First-principles data

According to MN15, KRhSe$_2$ (R$\bar{3}$m) (lattice fixed to that of RbRhSe$_2$) has a calculated E$_g$ of 3.0 eV.
At the HSE06 level, Ba$_4$Zr$_3$PbO$_{12}$ (Im$\bar{3}$m) (+1.6% uniaxial strain parallel to [111]) shows a calculated E$_g$ of 3.9 eV.
At the PBEsol level, PbGaAlSe$_4$ (P4/nbm) (lattice fixed to that of PbGaAlS$_4$) shows a calculated E$_g$ of 0.9 eV.
At the B3LYP level, BaCu$_2$O$_2$ (I4$_1$/amd) (under 3 GPa pressure) shows a calculated E$_g$ of 3.2 eV.
According to HSE06, HfZr3C2N2 (Pmmm) has a calculated E$_g$ of 0.0 eV.
According to HSEsol, In4N2PAs (I-4) (+1.5% biaxial strain in the (001) plane) has a calculated E$_g$ of 0.3 eV.
According to HISS, SrHfAu$_2$ (P4/mmm) (lattice fixed to that of SrHfPd$_2$) has a calculated E$_g$ of 0.0 eV.
At the HSE06 level, TaZr2Mn (Immm) shows a calculated E$_g$ of 0.0 eV.
According to TM, BaPt$_3$Cu$_2$ (P6/mmm) has a calculated E$_g$ of 0.0 eV.
According to HSE06, NbMoSeTe$_3$ (P3m1) (biaxially strained by +1.5% in the (0001) plane) has a calculated E$_g$ of 0.0 eV.
At the PBEsol0 level, gallium(I) bromide (Cmcm) shows a calculated E$_g$ of 1.5 eV.
According to LDA, V2TiSiC4 (P3m1) has a calculated E$_g$ of 0.0 eV.
At the LDA level, Cu$_4$ZrS$_4$ (I$\bar{4}$2m) (biaxially strained by +1.6% in the (110) plane) shows a calculated E$_g$ of 1.6 eV.
According to rMS-RPBEl, MgAgPdAu (Pmmm) has a calculated E$_g$ of 0.0 eV.
According to PBEsol, SrCuGa3 (I4mm) has a calculated E$_g$ of 0.0 eV.
At the r²SCAN0 level, MgAl2O4 (Cmcm) shows a calculated E$_g$ of 8.8 eV.
According to HISS, Ta$_4$WN$_5$ (P$\bar{6}$m2) has a calculated E$_g$ of 0.0 eV.
According to LDA, In2Ga3AlAs6 (P3m1) has a calculated E$_g$ of 0.0 eV.
According to GW (G0W0 from LDA), Na3PS3 (R3m) has a calculated E$_g$ of 3.9 eV.
According to HSE06, vanadium diphosphide (C2/m) (lattice fixed to that of WP$_2$) has a calculated E$_g$ of 0.0 eV.
At the r²SCAN+D3(BJ) level, ordered Na$_{0.5}$Li$_{1.5}$S (P$\bar{4}$m2) shows a calculated E$_g$ of 4.0 eV.
According to HSE06, Mg$_2$AgGaSe$_4$ (I$\bar{4}$2m) (+2.25% [100]/[001] shear strain) has a calculated E$_g$ of 2.5 eV.
At the HSE06+D3 level, SiGeCl4 (Pmn21) shows a calculated E$_g$ of 2.9 eV.
According to rev-vdW-DF2, NiIn$_4$ (Pm$\bar{3}$m) has a calculated E$_g$ of 0.0 eV.
At the N12-SX level, RbO$_2$Cl (Cmcm) (biaxially strained by +0.5% in the (001) plane) shows a calculated E$_g$ of 4.4 eV.
At the LDA level, ScAgZnAl (F-43m) (+3% biaxial strain in the (001) plane) shows a calculated E$_g$ of 0.0 eV.
According to HSE06, Mg$_4$GeSe$_5$ (I4/m) (+1.5% biaxial strain parallel to (001), zero out-of-plane strain) has a calculated E$_g$ of 1.5 eV.
At the QSGW level, ordered KMg$_{0.5}$Cd$_{0.5}$As (P$\bar{4}$m2) shows a calculated E$_g$ of 1.5 eV.
According to r2SCAN, Ge2As2Te5 (P-3m1) (-2.4% biaxial strain in the (10-10) plane, other dimensions held) has a calculated E$_g$ of 0.0 eV.
At the HSEsol level, InBNP (R3m) (at 15 GPa) shows a calculated E$_g$ of 1.1 eV.
According to LDA, TiPd$_2$Zn (I4/mmm) has a calculated E$_g$ of 0.0 eV.
At the HISS level, In2Al2NP3 (Amm2) (-4.5% biaxial strain in the (001) plane, other dimensions held) shows a calculated E$_g$ of 0.5 eV.